{"compound": "diamond (111) (H-terminated apart from the reacting site)", "system": "reaction Cl* → Cl(g) (desorption of a radical) at a surface C atom, H bonded to a neighbouring C, A = 0.88 nm² per cell", "method": "rev-vdW-DF2//r²SCAN+rVV10", "remark": "not checked against measurements", "desorption energy [eV]": 3.85}
{"compound": "diamond (110) (H-terminated apart from the reacting site)", "system": "reaction SiH3* → SiH3(g) (desorption of a radical) at a surface C atom, H bonded to a neighbouring C, A = 1.07 nm² per cell", "method": "HSE06-D3(BJ)//r²SCAN+rVV10", "remark": "not checked against measurements", "desorption energy [eV]": 2.92}
{"compound": "otherwise clean GaAs(001) c(4x4)α", "system": "reaction Cl* → Cl(g) (desorption of a radical) at a surface Ga atom, a neighbouring As bears nothing, the dimer is the middle one of its block, 1.28 nm² cell", "method": "r²SCAN+rVV10", "remark": "not checked against measurements", "desorption energy [eV]": 3.22}
{"compound": "otherwise clean GaP(110)", "system": "reaction In(CH3)2* → InCH3* + CH3(g) (desorption of a radical) at a surface P atom, 1.25 nm² cell", "method": "RPBE//r²SCAN+rVV10", "remark": "not checked against measurements", "desorption energy [eV]": 1.61}